Calculated properties

Formula	Symmetry	Case	Functional	Remark	Result	experiment
Ta$_{4}$W$_{2}$TiAl	P4/mmm, #123	1/1 superlattice	PBEsol	-	formation energy -0.06 eV/atom	-
BiInAs2	R3m	-	HSE06	-	calculated band gap 0.00 eV	-
TiPdAu	Cmme, #67	2/2 superlattice	r²SCAN	-	density of states within about 0.4 eV of the Fermi level 0.445 states/eV per atom	-
Zr2Cu2SiGeP2	P21/m	2 + 2 superlattice	MS0	-	density of states within about 0.4 eV of the Fermi level 0.173 states/eV per atom	-
YSiGe	P6/mmm	4 + 4 superlattice	PBEsol	-	volume 19.8 Å³/atom	-
Zn3Ir3Co2	Pmmm	1 + 1 superlattice	vdW-DF-cx	-	density of states within about 0.4 eV of the Fermi level 1.237 states/eV per atom; spin polarisation near the Fermi level -37.83 %; largest spin moment on one atom 1.330 μB	-
ordered Hf$_{2}$CrZn$_{0.5}$Cd$_{0.5}$	Pmmm, #47	1/1 superlattice	LDA	-	density of states within about 0.4 eV of the Fermi level 1.048 states/eV per atom	-
L12 TiAl3	Pm-3m	-	rev-vdW-DF2	-	formation energy -0.38 eV/atom	TiAl3 (I4/mmm): formation enthalpy = -145.2 kJ/mol (from fcc Al and alpha-Ti)
trigonal barium silicide	-	-	HSE06	doubtful: it includes the strain energy of another functional's geometry	formation energy -0.37 eV/atom	BaSi2 (Pnma): formation enthalpy = -36.6 kcal/mol (298 K)
NiO2	-	sheet, two layers, turned 180°, O over O	rVV10	-	calculated band gap 1.04 eV	-
CrHfCN	Pmma, #51	2/2 superlattice	LDA	doubtful	magnetocrystalline anisotropy (positive for an easy axis) 0.000 meV/atom; magnetocrystalline anisotropy per volume (positive for an easy axis) -0.007 MJ/m³; orbital moment of the most magnetic element -0.010 μB	-
ordered YNiCuZn$_{0.5}$Cd$_{0.5}$	Pm, #6	1/1 superlattice	SevenNet-0 (machine-learned potential)	-	shear modulus (Hill average) 23.25 GPa; Young's modulus (Hill average) 63.14 GPa; Poisson's ratio (Hill average) 0.358; longitudinal speed of sound in a polycrystal 3.890 km/s; transverse speed of sound in a polycrystal 1.829 km/s; elastic Debye temperature 234.2 K	-